* Nb2WMo (F-43m), (110) surface, 6.8 Å film: DFT (LDA) vacuum work function 4.86 eV
* In₅Ni₂Zr (I4/mmm, No. 139): mBEEF computed energy gap 0.00 eV
* ScZrCoSi2 (C2/m): MACE-MPA-0 (machine-learned potential) minimum optical phonon frequency ω_min at the Γ point (imaginary modes negative) 110.8 cm-1
* MnPtAl (P63/mmc), (11-20) surface, 4.3 Å film: DFT (r2SCAN) net magnetization 1.40 μ_B/atom
* ZrSb (Cmcm, No. 63), neutral missing zirconium atom (10-fold site), 36-atom cell: DFT-PBEsol D(E) averaged from about 0.4 eV below to about 0.4 eV above EF 0.666 states/eV per atom
* Zr₅Sb₃ (P6₃/mcm, No. 193): hybrid DFT (HSE06) D(E) averaged from about 0.4 eV below to about 0.4 eV above EF 0.695 states/eV per atom
* NiTaSi (Pnma, No. 62): r²SCAN-L D(E) averaged from about 0.4 eV below to about 0.4 eV above EF 0.561 states/eV per atom
* Cs₂GeBr₃Cl₂I (Cm, No. 8): DFT (LDA) directionally averaged hole effective mass (harmonic mean) 0.827 m_0